ZrTiV2Pd12 [I4/mmm] by DFT-PBEsol -> V/N 14.6 Å³ per atom
Ge1 Pb4 Sn5 [Cm, monoclinic] by DFT-r2SCAN -> E_form 0.13 eV/atom
MnHfSb2 [P-3m1] by PET-OMat-S (machine-learned potential) -> E_form -0.25 eV/atom
Sr2TeSe2 [I4/mmm] by DFT-r2SCAN -> conduction-band effective mass 0.31 m_e